Simulation summary

Compound, Functional, "d_reactant(B-H), leaving ligand [Å]", Overall Wiberg-Mayer bond order between the leaving ligand and the rest of the complex, Compliance-based force constant of the bond that breaks [N/m], Bader charge of the leaving ligand in the reactant [e], Electronic dissociation energy to unrelaxed fragments [kJ/mol]
the gas-phase reaction BH2Et → BHEt + H, PBE0-D3(BJ), 1.199, 0.98, 365, -0.64, 444